* silicon (Si), Zn_Si-Feᵢ complex, charge -1, spin 3/2, about C3v symmetry, nucleus: Si with 4 Si at 2.34 to 2.39 Å and 1 Fe at 2.46 Å, 2.46 Å from the atom with the most spin, mean of 3 alike: r2SCAN on HSE06 geometries (remark: the isotropic part lacks core polarization) ²⁹Si a_iso -5.05 MHz, A_dip(²⁹Si) (A∥ = A_iso + 2A_dip) 1.58 MHz